Calculated properties

Q: What does HSE06 give for the (Al_{Zr} + La_{Zr}) complex in HfZrO₄ (hafnium zirconate) (space group Pc, #7) (ordered mixed crystal) (remark: the host may rearrange around Al_Zr–La_Zr(0))?
A: The binding energy E_b (neutral defects, positive means attraction) is 1.57 eV.

Task: estimate the HSE06 result for the (B_{Ga} + V_{Ga}) complex in zinc blende gallium monoarsenide (remark: B_Ga–v_Ga can rearrange into a lower defect; v_Ga can rearrange into a lower defect).
Answer: binding energy E_b (p-type limit, E_F = E_v, positive means attraction) 0.09 eV, binding energy E_b (E_F = E_v + E_g/2, positive means attraction) 0.09 eV, binding energy E_b (n-type limit, E_F = E_c, positive means attraction) 0.02 eV and binding energy E_b (neutral defects, positive means attraction) 0.09 eV

Task: estimate the PBE0 result for the (Sc_{Hf} + Ti_{Hf}) complex in ferroelectric orthorhombic hafnium(IV) oxide (remark: the host may rearrange around Sc_Hf–Ti_Hf(+1); the host may rearrange around Sc_Hf(+1)).
Answer: binding energy E_b ((Sc_{Hf}–Ti_{Hf}) (q = +1) from Sc_{Hf} (q = +1) + Ti_{Hf} (q = 0), positive means attraction) 0.19 eV

Task: estimate the r2SCAN result for the (Ge_{Si} + Clᵢ) complex in diamond cubic elemental silicon.
Answer: binding energy E_b ((Ge_{Si}–Clᵢ) (q = +1) from Ge_{Si} (q = 0) + Clᵢ (q = +1), positive means attraction) -0.02 eV

Task: estimate the HSE06 result for the (V_{In} + Fᵢ) complex in bixbyite diindium trioxide (remark: v_In–F_i(-2) can rearrange into a lower defect; the host may rearrange around v_In–F_i(-2); v_In–F_i can rearrange into a lower defect; F_i can rearrange into a lower defect).
Answer: binding energy E_b ((V_{In}–Fᵢ) (q = -2) from V_{In} (q = -1) + Fᵢ (q = -1), positive means attraction) 0.47 eV

Task: estimate the HSE06 result for the (Hf_{In} + Fᵢ) complex in InGaZnO₄ (indium gallium zinc oxide) (space group P2/m, #10) (ordered mixed crystal) (remark: Hf_In–F_i can rearrange into a lower defect; F_i can rearrange into a lower defect).
Answer: binding energy E_b (E_F = E_v + E_g/2, positive means attraction) 0.34 eV, binding energy E_b (n-type limit, E_F = E_c, positive means attraction) 0.34 eV and binding energy E_b (neutral defects, positive means attraction) 2.42 eV

Task: estimate the PBE0 result for the (Ti_{Hf} + V_{Si}) complex in HfSiO₄ (hafnium(IV) silicate) (space group I4₁/amd, #141) (remark: Ti_Hf–v_Si(-4) may not be converged; Ti_Hf–v_Si can rearrange into a lower defect; v_Si(-4) may not be converged; v_Si can rearrange into a lower defect).
Answer: binding energy E_b ((Ti_{Hf}–V_{Si}) (q = -4) from Ti_{Hf} (q = 0) + V_{Si} (q = -4), positive means attraction) 1.20 eV

Q: What does HSE06 give for the (Al_{Ga} + Hᵢ) complex in α-gallium mononitride?
A: The binding energy E_b ((Al_{Ga}–Hᵢ) (q = +1) from Al_{Ga} (q = 0) + Hᵢ (q = +1), positive means attraction) is 0.02 eV and the binding energy E_b ((Al_{Ga}–Hᵢ) (q = -1) from Al_{Ga} (q = 0) + Hᵢ (q = -1), positive means attraction) is 0.15 eV.

Q: What does r2SCAN give for Ag on Zn's site next to a vacancy of Zn in wurtzite ZnO (space group P63mc)?
A: The binding energy E_b ((Ag_{Zn}–V_{Zn}) (q = +1) from Ag_{Zn} (q = 0) + V_{Zn} (q = +1), positive means attraction) is 0.38 eV, the binding energy E_b ((Ag_{Zn}–V_{Zn}) (q = 0) from Ag_{Zn} (q = 0) + V_{Zn} (q = 0), positive means attraction) is 0.55 eV, the binding energy E_b ((Ag_{Zn}–V_{Zn}) (q = -1) from Ag_{Zn} (q = 0) + V_{Zn} (q = -1), positive means attraction) is 0.61 eV, the binding energy E_b ((Ag_{Zn}–V_{Zn}) (q = -2) from Ag_{Zn} (q = 0) + V_{Zn} (q = -2), positive means attraction) is 0.47 eV and the binding energy E_b ((Ag_{Zn}–V_{Zn}) (q = -3) from Ag_{Zn} (q = -1) + V_{Zn} (q = -2), positive means attraction) is -0.63 eV.

Q: What does HSE06 give for the (Ge_{Y} + Zr_{Y}) complex in bixbyite yttrium sesquioxide?
A: The binding energy E_b (Fermi level at the host's own trapped hole's level, positive means attraction) is -0.08 eV, the binding energy E_b (E_F = E_v + E_g/2, positive means attraction) is -0.08 eV and the binding energy E_b (neutral defects, positive means attraction) is 2.67 eV.

Q: What does HSE06 give for the (Cl_{O} + V_{Zr}) complex in m-zirconium(IV) oxide (remark: Cl_O–v_Zr can rearrange into a lower defect; v_Zr can rearrange into a lower defect)?
A: The binding energy E_b (E_F = E_v + E_g/2, positive means attraction) is 3.13 eV and the binding energy E_b (n-type limit, E_F = E_c, positive means attraction) is 2.67 eV.

Q: What does HSE06 give for Cd on In's site next to a vacancy of P in zinc-blende InP (space group F-43m)?
A: The binding energy E_b (p-type limit, E_F = E_v, positive means attraction) is 1.26 eV, the binding energy E_b (E_F = E_v + E_g/2, positive means attraction) is 0.79 eV, the binding energy E_b (n-type limit, E_F = E_c, positive means attraction) is 0.25 eV and the binding energy E_b (neutral defects, positive means attraction) is 2.00 eV.

Task: estimate the HSE06 result for the (Cl_{S} + Na_{Zn}) complex in cubic zinc monosulfide.
Answer: binding energy E_b ((Cl_{S}–Na_{Zn}) (q = 0) from Cl_{S} (q = +1) + Na_{Zn} (q = -1), positive means attraction) 0.92 eV

Q: What does r2SCAN give for the (V_{Be} + V_{O}) complex in wurtzite beryllium monoxide (space group P6₃mc, #186)?
A: The binding energy E_b ((V_{Be}–V_{O}) (q = +2) from V_{Be} (q = 0) + V_{O} (q = +2), positive means attraction) is 1.61 eV, the binding energy E_b ((V_{Be}–V_{O}) (q = +1) from V_{Be} (q = -1) + V_{O} (q = +2), positive means attraction) is 2.68 eV, the binding energy E_b ((V_{Be}–V_{O}) (q = 0) from V_{Be} (q = -2) + V_{O} (q = +2), positive means attraction) is 3.77 eV, the binding energy E_b ((V_{Be}–V_{O}) (q = -1) from V_{Be} (q = -2) + V_{O} (q = +1), positive means attraction) is 2.29 eV and the binding energy E_b ((V_{Be}–V_{O}) (q = -2) from V_{Be} (q = -2) + V_{O} (q = 0), positive means attraction) is 0.50 eV.

Task: estimate the HSE06 result for Ga on Ge's site next to interstitial O in diamond-cubic Ge (space group Fd-3m).
Answer: binding energy E_b ((Ga_{Ge}–Oᵢ) (q = -1) from Ga_{Ge} (q = -1) + Oᵢ (q = 0), positive means attraction) -0.02 eV

Task: estimate the PBE0 result for the (Ca_{Ga} + Li_{Ga}) complex in beta-gallium sesquioxide.
Answer: binding energy E_b ((Ca_{Ga}–Li_{Ga}) (q = 0) from Ca_{Ga} (q = -1) + Li_{Ga} (q = +1), positive means attraction) 1.55 eV, binding energy E_b ((Ca_{Ga}–Li_{Ga}) (q = -1) from Ca_{Ga} (q = -1) + Li_{Ga} (q = 0), positive means attraction) 0.95 eV, binding energy E_b ((Ca_{Ga}–Li_{Ga}) (q = -2) from Ca_{Ga} (q = -1) + Li_{Ga} (q = -1), positive means attraction) 0.11 eV and binding energy E_b ((Ca_{Ga}–Li_{Ga}) (q = -3) from Ca_{Ga} (q = -1) + Li_{Ga} (q = -2), positive means attraction) -0.88 eV

Task: estimate the r2SCAN result for Mg on Si's site next to Ti on Si's site in beta-Si3N4 (space group P63/m).
Answer: binding energy E_b ((Mg_{Si}–Ti_{Si}) (q = 0) from Mg_{Si} (q = 0) + Ti_{Si} (q = 0), positive means attraction) 0.06 eV, binding energy E_b ((Mg_{Si}–Ti_{Si}) (q = -1) from Mg_{Si} (q = -1) + Ti_{Si} (q = 0), positive means attraction) 0.08 eV and binding energy E_b ((Mg_{Si}–Ti_{Si}) (q = -2) from Mg_{Si} (q = -2) + Ti_{Si} (q = 0), positive means attraction) 0.16 eV

Task: estimate the HSE06 result for the (Ge_{Al} + Zr_{Al}) complex in wurtzite aluminium nitride.
Answer: binding energy E_b (p-type limit, E_F = E_v, positive means attraction) -0.55 eV, binding energy E_b (E_F = E_v + E_g/2, positive means attraction) -0.55 eV and binding energy E_b (neutral defects, positive means attraction) 1.49 eV

Task: estimate the r2SCAN result for the (C_{Al} + Hf_{Al}) complex in α-aluminum(III) oxide (space group R3̄c, #167) (remark: C_Al–Hf_Al(-2) has rearranged away from the named sites; the host may rearrange around C_Al(-3)).
Answer: binding energy E_b ((C_{Al}–Hf_{Al}) (q = -2) from C_{Al} (q = -3) + Hf_{Al} (q = +1), positive means attraction) 2.35 eV

Task: estimate the r2SCAN result for O on F's site next to interstitial F in CaF2 (space group Fm-3m) (remark: O_F–F_i(+1) has rearranged away from the named sites; the host may rearrange around O_F(+1)).
Answer: binding energy E_b ((O_{F}–Fᵢ) (q = +1) from O_{F} (q = +1) + Fᵢ (q = 0), positive means attraction) 1.90 eV

Q: What does r2SCAN give for the (Al_{Si} + Hᵢ) complex in 4H-carborundum?
A: The binding energy E_b ((Al_{Si}–Hᵢ) (q = 0) from Al_{Si} (q = -1) + Hᵢ (q = +1), positive means attraction) is 1.23 eV and the binding energy E_b ((Al_{Si}–Hᵢ) (q = -2) from Al_{Si} (q = -1) + Hᵢ (q = -1), positive means attraction) is -0.39 eV.

Q: What does HSE06 give for the (F_{O} + F_{O}) complex in cubic scandium sesquioxide?
A: The binding energy E_b (Fermi level at the host's own trapped hole's level, positive means attraction) is -0.24 eV, the binding energy E_b (E_F = E_v + E_g/2, positive means attraction) is -0.24 eV, the binding energy E_b (n-type limit, E_F = E_c, positive means attraction) is 0.02 eV and the binding energy E_b (neutral defects, positive means attraction) is 0.30 eV.

Q: What does HSE06 give for the (Mg_{Cu} + V_{O}) complex in Cu₂O (red copper oxide) (space group Pn3̄m, #224) (remark: Mg_Cu–v_O(+1) has rearranged away from the named sites)?
A: The binding energy E_b ((Mg_{Cu}–V_{O}) (q = +1) from Mg_{Cu} (q = +1) + V_{O} (q = 0), positive means attraction) is 0.22 eV.

Task: estimate the HSE06 result for the (Al_{B} + V_{B}) complex in hexagonal boron nitride (remark: Al_B–v_B(0) has rearranged away from the named sites; v_B can rearrange into a lower defect).
Answer: binding energy E_b ((Al_{B}–V_{B}) (q = 0) from Al_{B} (q = 0) + V_{B} (q = 0), positive means attraction) 2.75 eV

Task: estimate the r2SCAN result for the (Al_{C} + Sn_{C}) complex in C (carbon) (space group Fd3̄m, #227).
Answer: binding energy E_b ((Al_{C}–Sn_{C}) (q = +1) from Al_{C} (q = +1) + Sn_{C} (q = 0), positive means attraction) 3.64 eV, binding energy E_b ((Al_{C}–Sn_{C}) (q = 0) from Al_{C} (q = 0) + Sn_{C} (q = 0), positive means attraction) 0.84 eV and binding energy E_b ((Al_{C}–Sn_{C}) (q = -1) from Al_{C} (q = -1) + Sn_{C} (q = 0), positive means attraction) -1.70 eV

Task: estimate the PBE0 result for the (B_{Si} + Ga_{Si}) complex in quartz (silicon(IV) oxide) (space group P3₂21, #154) (remark: the host may rearrange around B_Si–Ga_Si(0)).
Answer: binding energy E_b ((B_{Si}–Ga_{Si}) (q = 0) from B_{Si} (q = 0) + Ga_{Si} (q = 0), positive means attraction) 1.33 eV

Q: What does HSE06 give for the (Nb_{Ti} + Hᵢ) complex in rutile titanium(IV) oxide (remark: sensitive to the host's soft mode)?
A: The binding energy E_b (Fermi level at the host's own trapped hole's level, positive means attraction) is 0.00 eV, the binding energy E_b (E_F = E_v + E_g/2, positive means attraction) is 0.00 eV, the binding energy E_b (Fermi level at the host's own trapped electron's level, positive means attraction) is -0.01 eV and the binding energy E_b (neutral defects, positive means attraction) is -0.01 eV.